At the harmonic transition-state theory on r2SCAN+rVV10//rev-vdW-DF2 level, the reaction Al(CH3)3* → Al(CH3)2* + CH3* on Ni(111) (remark: the same calculation in rev-vdW-DF2 missed its lab check on barriers; it probably has a faster way to split; no saddle, as the path falls straight to the products) shows a log10(kf/s⁻¹) at 200 °C of 12.9, a log10(kf/s⁻¹) at 300 °C of 12.8, a log10(kf/s⁻¹) at 400 °C of 12.6, a log₁₀(k_−1/s⁻¹), reverse step, per site with θ = 1 for each reacting adsorbate, T = 300 °C of 9.4 and a common logarithm of the reaction probability per molecule striking the surface from the gas at 300 °C of 0.0. At the LDA on r2SCAN+rVV10 geometries level, a free-standing (101) slab of polar orthorhombic (Pca21) ZrO2 with 8 cation layers (polar axis c, at -1.5% biaxial strain, with 1 × (OH⁻ added on the positive face and H⁺ added on the negative face) per 36 Å² cell) (remark: not checked against measurements) shows a surface energy σ (mean of both faces, relative to the equally strained crystal and free H2O at 0 K) of 1.3 J/m2, an energy relative to the bulk monoclinic (P21/c) phase without strain and free H2O at 0 K of 388.2 meV per cation and an E_rel of the parent bulk at equal strain (ref. unstrained bulk m-phase, P21/c) of 35.7 meV per cation. According to PBE0-D3(BJ)//ωB97X-D3(BJ), the gas-phase DEA reaction InCl2(NC4H8) + e⁻ → InCl(NC4H8)⁻ + Cl (ligand: pyrrolidino) (remark: not checked against measurements) has a minimum energy thermochemically required for the reaction at 0 K of 1.19 eV. According to r2SCAN+rVV10, SiCl4 adsorption on GaN(0001) covered by OH on 0.75 and H2O on 0.25 of the top Ga atoms (coverage 0.95 per nm², intact) (remark: partly dissociated, with a bond stretched by over 18%; the slab has an unscreened polarization field; the surface is metastable, as it has a lower form; at best metastable, as a reacted form is lower in r2SCAN+rVV10; a bond of the surface opens) has a Q_Bader(adsorbate), net of 0.10 e and an E_vac(after adsorption) − E_vac(before adsorption) of 1.14 eV. At the HSE level, interstitial H next to interstitial O in β-Si3N4 (space group P63/m) (net spin 1 μB at charge 0 and 0 μB at charge -1, in a metastable form at charge 0) (remark: one charge is never the lowest (negative U); from an extrapolated curve; such barriers missed their lab check, and real ones can be far lower) shows an electron capture barrier from Marcus theory (initial charge state 0) of 1.97 eV, a classical hole-capture energy barrier from the crossing of the configuration-coordinate curves, initial charge -1 of 0.01 eV and a non-radiative hole-capture barrier by Marcus theory, starting from charge state -1 of 0.01 eV. According to GGA-PBEsol, a Hf_Ni center in B2 NiAl (space group Pm-3m) (remark: not checked against measurements) has a relaxation volume ΔV_rel of 15.6 Å3, a dE_f/dε for biaxial strain in the (001) plane, tension positive of -117 meV/% and a dE_f/dε (uniaxial stress ∥ [100], tensile ε > 0) of -35 meV/%. According to HSE, a Re_i center in Si (net spin 1 μB at charge 0 and 2 μB at charge -1) (remark: the spin is unsure) has a (−1/0) CTL above the VBM of 1.08 eV and a (−1/0) CTL below the CBM of 0.06 eV. In the lab, Si (Fd-3m) shows a defect level below the conduction band of 0.07 eV (for Re, acceptor, probably interstitial) and a defect level below the conduction band of 0.07 eV (for Re, acceptor, interstitial, DLTS). At the r2SCAN ΔSCF level, an O atom (bonded to 1 Ti at 1.97 Å and 3 Hf at 2.10 to 2.82 Å; 3.1 Å from the defect's centre; 2.1 Å into the monoclinic HfO2(010) from the electrode's outer plane) at an N vacancy (in the electrode's outer plane) in a stack of monoclinic HfO2(010) between TiN(001) electrodes with 3.7 more O per nm² (remark: atoms' shifts narrowly missed their lab check; one small model of the interface) shows an O 1s CLS vs. the same atom with the defect absent of 0.18 eV. At the transition-state theory on rev-vdW-DF2//r2SCAN+rVV10 level, tetrakis(dimethylamido)hafnium adsorbed on a full inhibitor layer of thiophene (bound by thiophene → C4H4S*; 2.7 per nm²), less one molecule per cell, on W(110) (clean surface) (1.48 nm² cell, gas at 10 Pa) (remark: not checked against measurements; with estimated vibrations) shows a log10 θeq of the intact molecule at 250 °C, neglecting reactions of -7.1. At the PBE0-D3(BJ)/SMD//B3LYP-D4 with no outer waters level, the aqueous conversion of [Ga(NH3)2(OH)(H2O)3]²⁺ (octahedral, singlet) to [Ga(NH3)2(OH)(H2O)]²⁺ (tetrahedral, singlet) (balanced by liquid water) (remark: not checked against measurements) shows a standard Gibbs energy change at 25 °C of 7.8 kJ mol⁻¹. At the LAK + a wind-force scattering model level, the vacancy-mediated Si self-diffusion jump in tetragonal LaSi2 (space group I41/amd) (2.34 Å jump with fractional vector 0, 0, -0.17) (remark: the same calculation in r2SCAN missed its lab check; its sign is often wrong in transition metals) shows a wind effective valence times resistivity, K, with the current parallel to the atomic jump (negative sign for a wind force along the electron flow) of -299 μΩ-cm. At the transition-state theory with Eckart tunneling on ωB97M-V//ωB97X-D3(BJ) level, the gas-phase protolysis Ir(C2H4)2Cp + CH3OH → Ir(C2H4)2(CH3O) + CpH (remark: this method missed its lab check on rates) shows a log10 of the per-collision reaction probability at 100 °C in the high-pressure limit of -27.0, a log10 of the per-collision reaction probability at 200 °C in the high-pressure limit of -21.2, a log10 of the per-collision reaction probability at 300 °C in the high-pressure limit of -18.0 and a log10 of the per-collision reaction probability at 400 °C in the high-pressure limit of -16.1. According to scalar-relativistic r2SCAN, a pair of neutral P and Ir atoms in vacuum (lowest electronic state found) has a ΔE from the lowest to the next-lowest electronic configuration found at R = 0.3 Å of 0.88 eV, a ΔE from the lowest to the next-lowest electronic configuration found at R = 0.35 Å of 0.48 eV, a ΔE from the lowest to the next-lowest electronic configuration found at R = 0.6 Å of 0.05 eV, a ΔE from the lowest to the next-lowest electronic configuration found at R = 0.7 Å of 0.11 eV, a ΔE from the lowest to the next-lowest electronic configuration found at R = 0.8 Å of 0.85 eV and a ΔE from the lowest to the next-lowest electronic configuration found at R = 1 Å of 0.19 eV. At the transition-state theory on HSE06-D3(BJ)//r2SCAN+rVV10 level, the reaction O-H* + Ru(cymene)(chd) → O-Ru(chd)(cymene·H)* (Ru(cymene)(chd) = (1,3-cyclohexadiene)(p-cymene)ruthenium) at a full inhibitor layer of acetic acid (bound by AcOH + OH* → C2H3O2* + H2O; 3.4 per nm²), less one molecule per cell, on amorphous SiO2 with 4.1 OH per nm² (1.45 nm² cell, gas at 10 Pa) (remark: not checked against measurements; an unconfirmed saddle; one patch of a glass that a learned potential made; the product can fall back, so it assumes a further step that takes 1 s; the slab has a lower form; with estimated vibrations) shows a base-10 logarithm of the per-site net rate in s⁻¹ at 150 °C, assuming no competing reactions of -20.3, a base-10 logarithm of the per-site net rate in s⁻¹ at 250 °C, assuming no competing reactions of -19.6 and a base-10 logarithm of the per-site net rate in s⁻¹ at 350 °C, assuming no competing reactions of -19.0. According to rev-vdW-DF2, the reaction Mo(CH2CHCH2)Cp(CO)2* → Mo(CH2CHCH2)Cp(CO)* + CO* on Mo(110) (remark: this method puts whole depositions too far uphill) has a reaction energy relative to isolated adsorbed species, without coadsorbate interactions of -0.02 eV. According to r2SCAN + harmonic transition-state theory, hydrogen diffusing interstitially in cubic RuAl (space group Pm-3m) (no tunneling, under 1 bar of H2, as if the solution stayed dilute and no compound formed) (remark: not checked against measurements) has a base-10 logarithm of the permeability in atoms per meter per second at 100 °C of 12.0, a base-10 logarithm of the permeability in atoms per meter per second at 400 °C of 15.3 and a base-10 logarithm of the permeability in atoms per meter per second at 800 °C of 16.8. According to r2SCAN-D4//ωB97X-D3(BJ), the precursor complex in the gas-phase ligand metathesis of Ni(CH2CHCH2)2 with AlCl3 giving Ni(CH2CHCH2)Cl and Al(CH2CHCH2)Cl2 (singlet) (remark: not checked against measurements) has a H − H(separated reactants) at 298 K of -72.9 kJ mol⁻¹. According to RPBE//rev-vdW-DF2, the reaction Ru(cymene)(chd)* → Ru(cyclo[CH2CHCHCHCHCH])(cymene)* + H* on Ru(10-11) (chd: 1,3-cyclohexadiene, cymene: p-cymene) (remark: a lower path, on which other bonds change too, may exist; the reactant is unbound in this method, so this means little) has an ETS − EIS, with the adsorbed reactant as initial state of 0.28 eV. At the transition-state theory on ωB97M-V//r2SCAN+rVV10 level, tetrakis(dimethylamido)hafnium adsorbed on a full inhibitor layer of iodoethane (bound by EtI → C2H5* + I*; 1.7 per nm²), less one molecule per cell, on amorphous HfO2 film surface with an areal OH density of 6.7/nm² (1.19 nm² cell, gas at 10 Pa) (remark: not checked against measurements; one patch of a glass that a learned potential made; with estimated vibrations) shows a log10 θeq of the intact molecule at 250 °C, neglecting reactions of -2.7. According to r²SCAN, an In atom (neighbours O at 2.08, 2.14, 2.16, 2.17 and 2.19 Å; H at 2.43 Å; nearest metal Zn at 3.05 Å; 2.43 Å from the defect) at interstitial H (charge 0; as H on metal; nearest metals Zn at 1.7 Å, Zn at 1.8 Å, In at 2.4 Å, Zn at 3.2 Å and In at 3.3 Å) in amorphous oxide of In and Zn in the atomic ratio 1:1 (remark: a learned potential made the glass; the structure isn't a minimum in HSE06; this method's Ga and In couplings were 30 to 70% too small in two measured radicals; the isotropic part lacks core polarization; this form is never the stable one in HSE06) has a ¹¹⁵In hyperfine tensor average (Axx + Ayy + Azz)/3 of -39.5 MHz, a principal value of A(¹¹⁵In) with the smallest magnitude of -37.2 MHz, a ¹¹⁵In hyperfine interaction along the principal axis of second-strongest coupling of -40.3 MHz and a principal ¹¹⁵In hyperfine coupling constant of greatest magnitude of -41.1 MHz. According to ωB97M-V/SMD//B3LYP-D4 with 12 explicit outer waters, the aqueous equilibrium [Zr(OH)4(H2O)2] + C2H8O7P2 ⇌ [Zr(C2H5O7P2)(OH)(H2O)4] + H2O (ligand, in any protonation state: 1-hydroxyethane-1,1-diphosphonate) (remark: not checked against measurements, and ωB97M-V/SMD's mean absolute error on binding constants is 1.8 log units) has a logarithmic equilibrium constant log K at 25 °C of 17.2 and a ΔrG⦵(25 °C) of -98.2 kJ mol⁻¹. According to ωB97M-V//ωB97X-D3(BJ), the gas-phase dissociative electron attachment e⁻ + MgH(NMe2) → MgH⁻ + NMe2 (remark: not checked against measurements) has a minimum energy thermochemically required for the reaction at 0 K of 2.12 eV. According to a collision-limit estimate on r2SCAN-D4//PBE0-D3(BJ), the gas-phase reaction HfPh(OMe)3 → Hf(OMe)3 + Ph (remark: not checked against measurements) has a log10 of an upper bound on the high-pressure rate constant in s⁻¹ at 200 °C of -16.7, a log10 of an upper bound on the high-pressure rate constant in s⁻¹ at 300 °C of -10.2 and a log10 of an upper bound on the high-pressure rate constant in s⁻¹ at 400 °C of -5.6. At the HSE06 on r2SCAN geometries level, an In atom (bonded to 5 O; 3.93 Å from the defect) at interstitial H (charge -1; as H on metal; nearest metals Zn at 1.6 Å, Zn at 1.8 Å, In at 2.7 Å, In at 2.7 Å and Zn at 3.2 Å) in am-InGaZnO4 (remark: such values missed their lab check, which had only other elements; a learned potential made the glass; usually not the lowest form at this charge; includes a lasting rearrangement of the glass) shows a ¹¹⁵In C_Q of -138 MHz.